Calculations on Ag diffusing by the vacancy mechanism in MoSi2 in I4/mmm (on Mo's site, paired with a vacancy of Mo) with RPBE on r2SCAN geometries (remark: the same calculation in r2SCAN missed its lab check; may not be converged with the cell's size; an upper bound) yield a diffusion activation energy at constant vacancy concentration of 5.65 eV. Calculations on polar Pca2₁ ZrO2 with cation-site fractions of 12.5% Y and 6.25% Mo (stress-free, one quasi-random Zr26Y4Mo2O64 cell, uniform polarization reversal through the tetragonal structure) with r2SCAN+rVV10 (remark: not checked against measurements; the path passes a structure below both polar states; probably an upper bound) yield a ferroelectric switching barrier of 15.4 meV per formula unit. With r2SCAN+rVV10, we obtain for Zr on the Al site at the 180° domain boundary on the (10-10) plane in wurtzite AlN (the zigzag inversion boundary IDB*, charge +1, one defect per 185 Å² of wall, wall moving held flat) (remark: not checked against measurements) a DW migration barrier, defect-free, same wall area of 6.034 eV. With optB88-vdW//rev-vdW-DF2, we obtain for the surface reaction CH3N(CH2)CH2_ads → CH3N(CH)CH2_ads + H_ads on RhAl(110), Al/Rh termination (remark: the same calculation in rev-vdW-DF2 missed its lab check) an intrinsic activation energy of the surface step, from the adsorbed reactant of 0.89 eV. With hybrid DFT (HSE06), we obtain for the point defect Fe_i in Si (charge 0, spin 1, about Td symmetry, nucleus: Fe with 10 Si at 2.39 to 2.74 Å, part of the defect and with the most spin) (remark: transition-metal guests' couplings missed their lab check; the orbital term is left out, and may be large) an isotropic ⁵⁷Fe hyperfine coupling constant A_iso of -21.3 MHz and an axial component T of the ⁵⁷Fe hyperfine tensor (A∥ = a_iso + 2T) of 0.00 MHz. With transition-state theory on rev-vdW-DF2//r2SCAN+rVV10, we obtain for (benzene)(1,3-cyclohexadiene)ruthenium adsorbed on a full inhibitor layer of acetylacetone (enol) (bound by Hacac → C5H7O2* + ½ H2; 2.5 per nm²), less one molecule per cell, on pristine Ru(0001) (1.57 nm² cell, gas at 10 Pa) (remark: not checked against measurements; with estimated vibrations) a log₁₀ of the equilibrium fractional surface coverage of the undissociated molecule at 250 °C, reactions excluded of -7.4. With r2SCAN+rVV10, we obtain for antipolar orthorhombic (Pbca) ZrO2 with Gd on 12.5% of the cation sites and Nb on 12.5% of the cation sites (stress-free, one quasi-random Zr24Gd4Nb4O64 cell) a volume per cation of 34.07 Å3. Calculations on (2,4-dimethylpentadienyl)(ethylcyclopentadienyl)ruthenium adsorbed on a full inhibitor layer of acetic acid (bound by AcOH → C2H3O2* + ½ H2; 5.6 per nm²), less one molecule per cell, on clean TiN (100) facet (1.78 nm² cell) with transition-state theory on optB88-vdW//r2SCAN+rVV10 (remark: not checked against measurements; with estimated vibrations) yield an Arrhenius Ea for molecular desorption at 250 °C of 1.34 eV, a log10 of the molecular desorption rate constant in s⁻¹ at 150 °C of 2.9, a log10 of the molecular desorption rate constant in s⁻¹ at 250 °C of 6.0 and a log10 of the molecular desorption rate constant in s⁻¹ at 350 °C of 8.1. Calculations on the O atom (of those within 4 Å) whose 1s level changes most at an O vacancy holding one H (charge +1) in amorphous multicomponent oxide with In, Ga and Zn cations in a mole ratio of 4:1:1 with LAK ΔSCF on r2SCAN geometries (remark: not checked against measurements; a learned potential made the glass; without the cell's charged background, about 0.2 eV higher per unit of positive charge; some sites include a lasting rearrangement of the glass) yield an average O 1s chemical shift from the mean oxygen binding energy in the defect-free film (12 sites) of 0.35 eV, a ΔBE(O 1s) relative to the O mean in the defect-free film (min of 12 sites) of -0.11 eV and an O 1s binding energy minus its mean over O atoms in the defect-free film, highest of 12 sites of 0.90 eV. Calculations on Si–C bond cleavage in the SiC or SiCO cluster model Si(OH)3-CH2SiH3 by HF in aqueous solution (1 further explicit water, etchant at 1 mol/L, dissociative path) with ωB97M-V/SMD//B3LYP-D4 (remark: this method missed its lab check; the change with temperature is unreliable) yield a Gibbs free energy barrier at 80 °C (largest rise from the reactants or any preceding minimum) of 173.6 kJ mol⁻¹ and a lg(k/s⁻¹) per bond from Eyring theory at 80 °C and c(etchant) = 1 mol/L of -12.8. Calculations on Na_i–B_Si in α-quartz SiO2 (charge 0, C1 symmetry, local vibrational mode: the 2nd highest of 3, in a phonon gap) with RPBE at r2SCAN's lattice (remark: its lab check passed, but had no case like this) yield a ν_harm of 936 cm⁻¹. With HSE06 on r2SCAN geometries, we obtain for an O atom (bonded to 1 In and 2 Zn; 3.88 Å from the defect) at an O vacancy holding one H (charge +1; as H on metal; the missing O was bonded to 2 In and 2 Zn; nearest metals In at 2.2 Å, Zn at 2.3 Å, Zn at 3.2 Å, In at 3.3 Å and Ga at 3.5 Å) in amorphous InGaZnO4 of low density (5.24 g/cm³) (remark: such values missed their lab check; a learned potential made the glass; includes a lasting rearrangement of the glass) a ¹⁷O QCC (C_Q) of 4.43 MHz. With r2SCAN+rVV10, we obtain for Ru_2 supported on the 0.5 ML (2×1) phase of O chemisorbed in the threefold hollows of W(110) (lowest form found, including any reaction with the surface) (remark: this method missed its lab check; it reacts with the surface, and a lower structure may well be missing) a per-atom dissociation energy of the supported cluster into isolated adatoms of 0.25 eV, a formation energy per atom with respect to bulk metal of 1.45 eV and an Eb/n relative to isolated gas-phase atoms (positive = bound) of 5.22 eV. Calculations on the aqueous-phase reaction between HF and Hf(OH)3(OHf(OH)3) producing HfF(OH)3 and Hf(OH)4 (undissociated molecules at 1 mol/L in pure water, no explicit solvent) with PBE0-D3(BJ)/SMD//B3LYP-D4 (remark: checked against only a few measurements; the continuum hydrates HF too weakly) yield a G(products) − G(reactants) at 25 °C of -47.3 kJ mol⁻¹. With RPBE//rev-vdW-DF2, we obtain for Ti(N(CH3)2)2 adsorbed on Si/Ti-terminated Ti5Si3(0001) (remark: the same calculation in rev-vdW-DF2 missed its lab check; its magnetic state may differ from rev-vdW-DF2's; the program warned about an electronic state) a formation energy w.r.t. Ti(s) + CH4(g) + NH3(g) + H2(g) of 2.92 eV. With ωB97M-V//ωB97X-D3(BJ), we obtain for the gas-phase dissociation BBr2I⁻ → BBr2⁻ + I (remark: not checked against measurements) a D(0 K) of 2.65 eV. With LC-ωPBE-D3(BJ)/SMD//B3LYP-D4, we obtain for Si–O bond cleavage in Si(OSiH3)3-OH (SiO2 cluster model) by two HF molecules in aqueous solution (3 further explicit waters, etchant at 1 mol/L, its parts already together, associative path) (remark: this method missed its lab check) a Gibbs energy change ΔG for forming the prereaction complex from the separated reactants at 25 °C of 28.6 kJ mol⁻¹, a G_rel of the 1st TS (forming Si–F bond, 25 °C, zero at separated reactants) of 71.0 kJ mol⁻¹, a free-energy difference at 25 °C (first intermediate, an adduct, minus separated reactants) of 54.5 kJ mol⁻¹, a relative Gibbs energy of TS2 (2 H transfers, 25 °C, separated reactants = 0) of 53.4 kJ mol⁻¹, a Gibbs free energy change from the separated reactants to the second intermediate, an adduct, at 25 °C of 37.0 kJ mol⁻¹ and a Gibbs free energy of TS3 (Si-O bond cleavage) relative to the separated reactants at 25 °C of 49.5 kJ mol⁻¹. Calculations on a Ga atom (neighbours O at 1.84, 1.87 and 1.88 Å; H at 1.52 Å; nearest metal Zn at 2.94 Å; 1.52 Å from the defect) at an O vacancy holding one H (charge -1; as H on metal; the missing O was bonded to 3 Ga; nearest metals Ga at 1.5 Å, Ga at 1.7 Å, Ga at 2.1 Å, Ga at 3.2 Å and Ga at 3.4 Å) in amorphous ternary oxide containing gallium and zinc in a mole ratio of 5 to 1 with r2SCAN ΔSCF (remark: not checked against measurements; a learned potential made the glass; metals trap two of the electrons, and in HSE06 such forms are almost never as stable as charge +1; without the cell's charged background, about 0.2 eV higher per unit of positive charge) yield a core-electron binding energy shift ΔCEBE of Ga 2p from the Ga mean in the defect-free film of -0.64 eV. With rev-vdW-DF2, we obtain for the reaction cyclo[CH(SiI)CHCHCHCH]* → (Cp)* + SiI* on Si-terminated TiSi(210) (axes b < c < a) (remark: the saddle has no imaginary mode on a rigid slab; the saddle is mainly another motion than the bond's breaking) a Si–C distance in the transition state, breaking bond of 2.01 Å, a net Bader charge on the adsorbate in the activated complex of -0.86 e and a zero-point energy contribution to the forward activation barrier of -0.03 eV. Calculations on Mg_Si–Hf_Si in β-Si3N4 (charge -2, C1 but nearly Cs symmetry, local vibrational mode: the 4th highest of 4, mostly of atoms other than the defect's Mg, in a phonon gap) with DFT (r2SCAN) (remark: its lab check passed, but had no case like this; may lie within the host's longitudinal optical band) yield a harmonic wavenumber shift Δν̃ of the ²⁶Mg-labelled defect relative to the ²⁴Mg defect of -1.4 cm⁻¹ and a harmonic ¹⁴N → ¹⁵N isotope shift for an N atom 1.93 Å from the defect Mg atom of -16.6 cm⁻¹. Calculations on anatase TiO2 with 1 B for Ti and 1 F for O in 8 formula units (lowest arrangement found, stress-free, space group P1, the ideal anatase cell's axes a ≤ b) with r2SCAN+rVV10 (remark: not checked against measurements; the cell is polar, so this may be a frozen ferroelectric's response; includes local shifts around the defects) yield a polarization estimated from nominal ionic charges of 22.2 μC/cm². With ωB97M-V//ωB97X-D3(BJ), we obtain for the gas-phase reaction SiCl3(CH2CH2CH3) + SiF(OH)(OSiH3)2 → SiCl2(CH2CH2CH3)(OSiF(OSiH3)2) + HCl (second reactant: a molecular model of a silanol beside a fluoride; surface modeled: silica) (remark: not checked against measurements) a reaction enthalpy ΔHr (298 K) of -42.6 kJ mol⁻¹, a Gibbs free energy of reaction at 100 °C and 1 bar of -16.6 kJ mol⁻¹, a Gibbs free energy of reaction at 200 °C and 1 bar of -9.5 kJ mol⁻¹, a Gibbs free energy of reaction at 300 °C and 1 bar of -2.4 kJ mol⁻¹ and a Gibbs free energy of reaction at 400 °C and 1 bar of 4.7 kJ mol⁻¹. With scalar-relativistic r2SCAN, we obtain for the oxygen–gold neutral-atom pair in isolation (lowest electronic state found, spin-unrestricted) a ⟨S²⟩ at 1.8 Å of 0.76. With r2SCAN+rVV10, we obtain for a free-standing (001) film of 6 cation layers cut from monoclinic (P21/c) HfO2 (2×1 cell, bare) (remark: not checked against measurements) an average cation Bader charge in cation layer 1 from the surface (averaged over both surfaces) of 2.59 e, an average cation Bader charge in cation layer 2 from the surface (averaged over both surfaces) of 2.65 e and an average cation Bader charge in cation layer 3 from the surface (averaged over both surfaces) of 2.65 e. Calculations on the gas-phase reaction Cd(NEt2)2 → Cd(NHEt)(NEt2) + C2H4 with PBE0-D3(BJ) (remark: not checked against measurements) yield a ΔrH(298 K) of 96.7 kJ mol⁻¹ and an entropy change of the reaction at 298 K and 1 bar of 170 J/(mol K). Calculations on the gas-phase release of a singly charged oxygen cation from MoO2Cl(OH)⁺ to form MoOCl(OH) with ωB97M-V//ωB97X-D3(BJ) (remark: not checked against measurements) yield a D(0 K) of 8.51 eV. With DFT (PBEsol), we obtain for Gd-doped layered hexagonal AlN (16.7% of cation sites, layers held flat) (clamped to the wurtzite phase's (0001) plane at -2% biaxial strain, one quasi-random Al40Gd8N48 cell) (remark: not checked against measurements) a relative energy (wurtzite film = 0) of 517.4 meV per formula unit. With DFT (r2SCAN), we obtain for the point defect Ag_i in AlTiN2 in I4_1/amd (an ordered alloy) (remark: not checked against measurements) a solution energy of Ag relative to bulk Ag of 12.06 eV. Calculations on the dissociation of adsorbed CH3CH(CH2)OH into adsorbed CH2CH(CH2)OH and H on Ir(111) with harmonic transition-state theory on r2SCAN+rVV10//rev-vdW-DF2 (remark: the same calculation in rev-vdW-DF2 missed its lab check on barriers) yield a base-10 logarithm of the forward reaction rate constant in s⁻¹ at 200 °C of 8.4, a base-10 logarithm of the forward reaction rate constant in s⁻¹ at 300 °C of 9.1, a base-10 logarithm of the forward reaction rate constant in s⁻¹ at 400 °C of 9.6 and a log10 of the backward rate constant in site⁻¹ s⁻¹ at 300 °C and unit coverages of 5.0. Calculations on the aqueous cleavage of the Si-Si bond of SiH(OSiH3)2-SiH3 (a cluster model of silicon's native oxide) by water (3 further explicit waters, in pure water, associative path) with ωB97M-V/C-PCM//B3LYP-D4 (remark: this method missed its lab check) yield a Gibbs energy change ΔG for forming the prereaction complex from the separated reactants at 25 °C of 33.0 kJ mol⁻¹, a Gibbs activation energy ΔG‡ of TS1 measured from the separate reactants (2 H transfers with formation of the Si-O bond, 25 °C) of 92.6 kJ mol⁻¹, a free-energy difference at 25 °C (first intermediate, an adduct, minus separated reactants) of 85.4 kJ mol⁻¹, a Gibbs free energy of TS2 (Si–Si bond cleavage) relative to the separated reactants at 25 °C of 111.2 kJ mol⁻¹, a Gibbs energy of the 2nd intermediate with respect to the infinitely separated reactants at 25 °C (bond ruptured, new group attached to the centre) of 76.9 kJ mol⁻¹ and a Gibbs free energy change from the separated reactants to the product complex at 25 °C of -101.7 kJ mol⁻¹. Calculations on an H that isn't a hydroxyl's at interstitial H (charge 0; with a neutral H atom or a hole on O) in amorphous In-Ga-Zn oxide (In:Ga:Zn = 1:3:6) with DFT (r2SCAN) (remark: a learned potential made the glass; such forms are almost never the stable ones; some sites aren't minima in HSE06; most sites ionize in HSE06) yield an A_iso(¹H) (avg. of 11 sites) of 747 MHz, an A_iso(¹H) (min. of 11 sites) of 302 MHz, a maximum isotropic ¹H hyperfine coupling constant over 11 sites of 1142 MHz and a ¹H isotropic HFCC std. dev. (1σ, 11 sites) of 249 MHz. Calculations on PCl3 adsorbed on hydroxylated monoclinic ZrO2(-111), with 4.5 bridging OH per nm² (coverage 0.75 per nm², reacted: split into PCl (on O) and 2 × Cl (on Zr), 2 P-Cl bonds opened) with HSE06-D3//r2SCAN+rVV10 (remark: not checked against measurements; other products may be lower) yield an energy change on reactive adsorption of the gas-phase molecule (negative if exothermic) of -2.49 eV.